First-principles data

## amorphous InGaZnO_x (In/Ga/Zn molar ratio 10/1/1), O atom (bonded to 4 In; 3.56 Å from the defect) at interstitial H (charge -1; as a hydroxyl; nearest metals In at 2.4 Å, In at 2.7 Å, In at 2.8 Å, Ga at 2.9 Å and In at 3.4 Å)
HSE06 on r2SCAN geometries results
remark: such values missed their lab check; a learned potential made the glass; the structure isn't a minimum in HSE06; it may ionize in a larger cell; metals trap two of the electrons, and in HSE06 such forms are almost never as stable as charge +1; includes a lasting rearrangement of the glass
nuclear quadrupole coupling constant C_Q of ¹⁷O: 2.04 MHz

## amorphous In-Ga-O with In:Ga = 2:1, O atom (bonded to 2 In and 2 Ga; to 1 In and 2 Ga without the defect; 3.45 Å from the defect) at interstitial H (charge +1; as a hydroxyl; nearest metals In at 2.6 Å, In at 2.8 Å, In at 2.8 Å, Ga at 3.3 Å and In at 3.6 Å)
HSE06 on r2SCAN geometries results
remark: such values missed their lab check; a learned potential made the glass
nuclear quadrupole coupling constant C_Q of ¹⁷O: 3.40 MHz

## amorphous InGaZnO_x (In/Ga/Zn molar ratio 2/3/1), O atom (bonded to 1 In and 2 Ga; 2.82 Å from the defect) at an O vacancy (charge +2; the missing O was bonded to 2 In and 2 Ga; nearest metals Ga at 2.1 Å, In at 2.3 Å, Ga at 2.4 Å, In at 2.7 Å and Ga at 3.3 Å)
LAK on r2SCAN geometries results
remark: such values missed their lab check; a learned potential made the glass
nuclear quadrupole coupling constant C_Q of ¹⁷O: -4.77 MHz

## amorphous Ga-Zn-O with Ga:Zn = 5:1, O atom (bonded to 2 Ga and 1 Zn at 1.83 to 1.97 Å) (the higher in coupling of 2 such), defect-free, quenched sample 7
HSE06 on r2SCAN geometries results
remark: such values missed their lab check; a learned potential made the glass
nuclear quadrupole coupling constant C_Q of ¹⁷O: 5.59 MHz